AgZnInSe<sub>3</sub> [Cm] was studied in G0W0 from r2SCAN, where its electron Fermi-surface complexity factor from one-shot GW equals 0.9, its minimum eigenvalue of the G0W0 electron effective mass tensor equals 0.10 m_e, its electron effective mass m* from one-shot GW along the axis of largest mass equals 0.12 m_e, its assured n-type complexity factor calculated with G0W0 equals 0.9 and its assured G0W0 electron DOS effective mass equals 0.10 m_e.

Co2Si-type distrontium germanide was studied in G0W0 from r2SCAN, where its electron Fermi-surface complexity factor from one-shot GW equals 1.4, its assured n-type complexity factor calculated with G0W0 equals 1.4 and its assured G0W0 electron DOS effective mass equals 0.37 m_e.

Ag2SiS3 [P21/c] was studied in G0W0 from r2SCAN, where its electron Fermi-surface complexity factor from one-shot GW equals 1, its minimum eigenvalue of the G0W0 electron effective mass tensor equals 0.24 m_e, its electron effective mass m* from one-shot GW along the axis of largest mass equals 0.29 m_e, its assured n-type complexity factor calculated with G0W0 equals 1 and its assured G0W0 electron DOS effective mass equals 0.25 m_e.

Within G0W0 from r2SCAN, TiNb<sub>3</sub>O<sub>6</sub> [R-3] is found to have an electron Fermi-surface complexity factor from one-shot GW of 2.6, a minimum eigenvalue of the G0W0 electron effective mass tensor of 2.92 m_e, an electron effective mass m* from one-shot GW along the axis of largest mass of 3.98 m_e, an assured n-type complexity factor calculated with G0W0 of 2.6 and an assured G0W0 electron DOS effective mass of 5.30 m_e.

Within G0W0 from r2SCAN, BeGeN<sub>2</sub> [Pna2<sub>1</sub>] is found to have an electron Fermi-surface complexity factor from one-shot GW of 1, a minimum eigenvalue of the G0W0 electron effective mass tensor of 0.33 m_e, an electron effective mass m* from one-shot GW along the axis of largest mass of 0.37 m_e, an assured n-type complexity factor calculated with G0W0 of 1 and an assured G0W0 electron DOS effective mass of 0.34 m_e.

BaSiN<sub>2</sub> [Cmce] was studied in G0W0 from r2SCAN, where its electron Fermi-surface complexity factor from one-shot GW equals 3.9, its minimum eigenvalue of the G0W0 electron effective mass tensor equals 0.70 m_e, its electron effective mass m* from one-shot GW along the axis of largest mass equals 1.14 m_e, its assured n-type complexity factor calculated with G0W0 equals 3.9 and its assured G0W0 electron DOS effective mass equals 2.32 m_e.

Zn<sub>5</sub>SeS<sub>4</sub> [I-4m2] was studied in G0W0 from r2SCAN, where its electron Fermi-surface complexity factor from one-shot GW equals 1, its minimum eigenvalue of the G0W0 electron effective mass tensor equals 0.19 m_e, its electron effective mass m* from one-shot GW along the axis of largest mass equals 0.19 m_e, its assured n-type complexity factor calculated with G0W0 equals 1 and its assured G0W0 electron DOS effective mass equals 0.19 m_e.

Within G0W0 from r2SCAN, Ag3Sn2Si3P6 [I-43m] is found to have an electron Fermi-surface complexity factor from one-shot GW of 5.3, a minimum eigenvalue of the G0W0 electron effective mass tensor of 0.34 m_e, an electron effective mass m* from one-shot GW along the axis of largest mass of 0.34 m_e, an assured n-type complexity factor calculated with G0W0 of 5.3 and an assured G0W0 electron DOS effective mass of 1.02 m_e.